Simulation summary

With DD-PBE0 on HSE06 geometries, we obtain for a Re-on-Zn substitution (ReZn) in zinc monoxide (ZnO) (charge +3, spin 1, about C3v symmetry, nucleus: Zn with 4 O at 1.90 to 2.23 Å, 3.11 Å from the atom with the most spin, mean of 3 alike) (remark: the isotropic part lacks core polarization) an isotropic ⁶⁷Zn hyperfine coupling a of 10.3 MHz and an axial ⁶⁷Zn hyperfine coupling b (A∥ = a + 2b) of 0.35 MHz.